First-principles data

r²SCAN predicts that the 24 Zn atoms in a-InGaZnO4 at a low density of 5.24 g/cm³ (non-defective cell, melt-quench realization 3) (remark: not checked against measurements; a learned potential made the glass) has an initial-state Zn 1s core-level shift (CLS) from the mean binding energy of all Zn sites, averaged over the 21 with 4 O nearest neighbours of -0.06 eV.